DFT results

PBEsol run on Sn2Ge2Si3 (space group #160), -0.8% biaxial strain in the (0001) plane finished: strain energy = 1.592 meV/atom, average in-plane stress (tensile positive) = -1.237 GPa
PBEsol run on chromium sulfide CrS (space group #194), +2.4% biaxial strain in the (0001) plane finished: strain energy = 7.414 meV/atom, average in-plane stress (tensile positive) = 3.722 GPa
PET-OMAD-S+D3(BJ) (machine-learned potential) run on K2Fe2AlGaH12 (space group #5), -1.5% biaxial strain in the (001) plane finished: strain energy = 1.222 meV/atom, average in-plane stress (tensile positive) = -1.393 GPa
r²SCAN run on technetium copper fluoride TcCuF6 (space group #148), +0.75% biaxial strain in the (0001) plane finished: strain energy = -0.030 meV/atom, average in-plane stress (tensile positive) = 0.353 GPa
MACE-MPA-0+D3(BJ) (machine-learned potential) run on Zn2OCl2 (space group Fddd), +1.5% uniaxial strain along [001], other dimensions held finished: strain energy = 1.600 meV/atom, uniaxial stress (tension positive) = 1.982 GPa
PBEsol run on Nb4W2Mo3 (space group P-3m1), -0.5% biaxial strain in the (0001) plane finished: strain energy = 0.959 meV/atom, average in-plane stress (tensile positive) = -1.591 GPa
PET-OMAD-S (machine-learned potential) run on Sn4Ge4SeSTe6 (space group #6), -2% biaxial strain in the (001) plane finished: strain energy = 3.807 meV/atom, average in-plane stress (tensile positive) = -1.156 GPa
r²SCAN run on CdAl4As2P2S (space group #6), -0.75% biaxial strain in the (001) plane finished: strain energy = 1.380 meV/atom, average in-plane stress (tensile positive) = -1.283 GPa
PET-OMat-S (machine-learned potential) run on intermetallic LiNbCoAl (space group #216), -2.4% uniaxial strain along [110] finished: strain energy = 5.668 meV/atom, uniaxial stress (tension positive) = -5.630 GPa
LDA run on SbS (space group P-3m1), -0.5% biaxial strain in the (0001) plane finished: strain energy = 0.402 meV/atom, average in-plane stress (tensile positive) = -0.520 GPa
PBEsol run on Cu2CdSiS4 (space group Pmn21), +0.75% biaxial strain in the (010) plane finished: strain energy = 0.830 meV/atom, average in-plane stress (tensile positive) = 1.041 GPa
rVV10 run on C18H16N2O4 (space group P-1), -2% biaxial strain in the (100) plane finished: strain energy = 0.388 meV/atom, average in-plane stress (tensile positive) = -0.370 GPa